Calculated properties

Formula  Symmetry  Case  Theory  Remark  Result
loss of one F atom from adsorbed POF3 to the Ir(111) surface, leaving PF2O* and F*  -  -  rev-vdW-DF2  -  breaking P-F bond distance at the TS 1.81 angstrom; imaginary frequency of the transition state (magnitude, rigid slab) 89 cm-1; q_Bader(ads) at the TS -0.65 e; zero-point energy correction to the forward activation energy -0.03 eV
OH-covered Cu2O(100) (5.6 bridging OH per nm²), a model for native Cu oxide  -  MoCl5 adsorbed on a full inhibitor layer of acetylacetone (enol) (bound by Hacac + OH* → C5H7O2* + H2O; 2.8 per nm²), less one molecule per cell,, supercell area of 1.43 nm²  transition-state theory on HSE06-D3(BJ)//r2SCAN+rVV10  not checked against measurements; with estimated vibrations  Arrhenius activation energy Ea,des for desorption of the intact molecule, T = 400 °C 2.41 eV; log10(k_des/s⁻¹) for molecular desorption at 250 °C -6.4; log10(k_des/s⁻¹) for molecular desorption at 400 °C -1.2; log10(k_des/s⁻¹) for molecular desorption at 550 °C 2.1
ring-C6 adsorbed on Ni/Si-terminated NiSi(111)  -  ring-C6: a ring of bare carbon atoms  rev-vdW-DF2  the surface itself rearranges  d(C_ads–Si_surf), shortest 1.83 angstrom; d(C_ads–Ni_surf), shortest 1.99 angstrom; r_max(C–C), adsorbate-internal bonds 1.46 angstrom
polar orthorhombic (Pca21) Hf0.5Zr0.5O2 with Ce on 12.5% of the cation sites  -  stress-free, one quasi-random Hf14Zr14Ce4O64 cell, uniform polarization reversal with oxygen crossing the cation planes, through Pbcm  HSE06 on r2SCAN+rVV10 geometries  -  theoretical electronic band gap (at the transition state) 3.85 eV
3C-SiC  F-43m  Mn on Si's site  HSE06  a charge may not be stable; this method missed its lab check  lowest stable charge state -2 e
amorphous InGaZnO4 with a low mass density of 4.75 g cm⁻³  -  O atom (bonded to 1 In, 1 Ga and 2 Zn at 1.90 to 2.23 Å), melt-quench model no. 2, without defects  r²SCAN  such values missed their lab check; a learned potential made the glass  nuclear quadrupole coupling constant C_Q of ¹⁷O 1.97 MHz; EFG asymmetry parameter η 0.87
polar orthorhombic (Pca21) ZrO2 with Mg on 6.25% of the cation sites and compensating vacancies on 3.12% of the O sites  -  stress-free, one quasi-random Zr30Mg2O62 cell, uniform polarization reversal with the polar and spacer layers swapping roles  r²SCAN  not checked against measurements  barrier height for polarization switching 28.2 meV per formula unit; relative energy of the reversed state (initial state = 0, dopants not redistributed) 24.1 meV per formula unit; switched charge density along c divided by two (Ps) 41.0 μC cm⁻²
RhAl  Pm-3m  -  PBEsol on rescaled r2SCAN geometries  -  bulk DOS at the Fermi level 0.233 states/(eV atom)
gaseous Zn(CH2tBu)Cl⁻  -  doublet, anion of: chloro(neopentyl)zinc  ωB97X-D3(BJ)  -  Hirshfeld atomic charge of Zn -0.02 e; Hirshfeld charge on the neopentyl ligand -0.48 e; Hirshfeld atomic charge of Cl -0.50 e; Hirshfeld ρs(Zn) 0.77; Hirshfeld spin population on the neopentyl ligand 0.16; Hirshfeld ρs(Cl) 0.07
N-doped Si3Ge (P-4m2, 6.25% of Ge sites substituted, 7.5×10²⁰ cm⁻³)  -  ordered alloy, periodic array of neutral dopants, at the undoped r2SCAN lattice, site symmetry m, no spin-orbit coupling  TASK on r2SCAN geometries  not checked against measurements; another form is close in energy, and other methods may prefer it; other states lie between the host-like edges  theoretical Δ(EC − EV) on doping for the host-like band edges 0.060 eV
gas-phase reaction SiCl(CH3)3 + Si(NH2)4 → Si(CH3)3(NH2) + SiCl(NH2)3  -  second reactant: a molecular model of an amino group; surface modeled: silicon nitride  PW6B95-D3(BJ)//ωB97X-D3(BJ)  not checked against measurements  ΔH_rxn at 298 K 15.2 kJ mol⁻¹
reaction Al(CH3)2(Cp)* → Al(CH3)2* + (Cp)* on Al/Sc-terminated Al3Sc(111)  -  -  RPBE//rev-vdW-DF2  -  transition-state energy relative to the adsorbed reactant 0.14 eV; transition-state energy referenced to the vapor-phase reactant 0.16 eV